DFT results

1. monoclinic hafnia in P21/c, Mo(Hf) center, spin-polarized, total moment 0 μB at charge state +2 and 1 μB at charge state +1: HISS (remark: the host also self-traps holes; such values missed their lab check) luminescence band width at 0 K for capture of a hole by the defect with charge +1 0.53 eV
2. aluminum nitride, Vac(N) center, spin-polarized, total moment 0 μB at charge state -1 and 1 μB at charge state -2: HISS (remark: the spin is unsure; a lower electronic state was found; such values missed their lab check) luminescence band width at 0 K for capture of a hole by the defect with charge -2 0.48 eV
3. beta-silicon nitride, O(i)–H(i) complex, M_tot = 1 μ_B at q = 0, M_tot = 0 μ_B at q = -1, metastable state at q = 0: HISS (remark: one charge is never the lowest (negative U); such values missed their lab check) free-to-bound emission linewidth at 0 K (electron capture in charge state 0) 0.59 eV
4. alpha-quartz silica, Ir(Si) center, M_tot = 1 μ_B at q = -2, M_tot = 2 μ_B at q = -3, metastable state at q = -2: HISS (remark: a lower electronic state was found; the spin is unsure; an unsure charge correction; such values missed their lab check) luminescence band width at 0 K for capture of a hole by the defect with charge -3 0.59 eV